When Sr2CrWO6 (C2/m) is calculated with r2SCANh, the ΔEf is -2.81 eV/atom.

When HT-clinoenstatite magnesium metasilicate (ion: Li, by: interstitial, directions: 1) is calculated with a learned potential (on structures that it relaxed and DFT didn't), the MLFF-predicted migration energy Em of Li_i along the easiest route is 0.77 eV.

When UHfNb2C4 (P2/m) is calculated with DFT (r2SCAN), the magnetic moment per atom is 0.00 μB per atom.

When TlBiO3 (R3c) is calculated with hybrid DFT (HSE06), the calculated minimum direct band gap is 2.85 eV, the calculated band gap with SOC is 2.73 eV, the crystal density is 9.75 g cm⁻³ and the energy above the lowest-energy combination of other phases is 36 meV atom⁻¹.

We ran r2SCAN+rVV10 on the cadmium dibromide(10-13) surface (P63mc) and found that its surface formation energy is 0.28 J m-2.

We ran hybrid DFT (HSE06) on BaSrLa4O8 (Pmc21) and found that its calculated minimum direct band gap is 4.74 eV, its calculated band gap with SOC is 4.61 eV, its crystal density is 6.21 g cm⁻³ and its energy above the lowest-energy combination of other phases is 34 meV atom⁻¹.

We ran vdW-DF3-opt2 on Ti2CCl2 (P-3m1) and found that its crystal density is 3.89 g cm⁻³, its energy above the lowest-energy combination of other phases is -109 meV atom⁻¹ and its D(EF) is 0.33 per eV per atom.

When interstitial H in Ag2MgSiTe4 (I-4) is calculated with r2SCAN+rVV10, against HSE06's band edges, the donor ionization energy ΔED from the conduction band edge is 1.04 eV, the defect acceptor level above the valence band edge is 0.73 eV, the depth of the defect's deepest level from the nearer band edge is 0.73 eV and the E_f(H_i⁺, EF = E_VBM) is 0.99 eV.

When the Ti7RuAl24(111) surface (P4/mmm) is calculated with DFT (r2SCAN), the surface formation energy is 1.53 J m-2.

We ran DFT (r2SCAN) on Ti4Ga3C6 (P63/mmc) and found that its calculated electronic band gap is 0.00 eV.

We ran DFT (r2SCAN) on Ge5Si11 (P1) and found that its crystal density is 3.34 g cm⁻³, its energy above the lowest-energy combination of other phases is 7 meV atom⁻¹ and its E_coh is 4.41 eV/atom.

When Bi2OSe2 (P4/nmm) is calculated with the RPA on parting layers (on PBEsol's orbitals, with r2SCAN+rVV10's spacing and relaxation), the exfoliation energy per unit area at the RPA level is 34.8 meV/Å².

We ran DFT (r2SCAN) on Al2MoO6 (P42/mnm) and found that its cell volume per atom is 9.6 Å3/atom.

We ran r2SCANh on Cs2HgTe (Fm-3m) and found that its calculated minimum direct band gap is 2.79 eV, its crystal density is 5.42 g cm⁻³ and its energy above the lowest-energy combination of other phases is 9 meV atom⁻¹.

When Li2NiO3 (C2/m) is calculated with r2SCAN+U, the crystal density is 4.24 g cm⁻³ and the energy above the lowest-energy combination of other phases is -43 meV atom⁻¹.

We ran DFT (r2SCAN) on the Sr2Zn3O5(011) surface (Immm) (remark: may be polar) and found that its surface formation energy is 1.46 J m-2.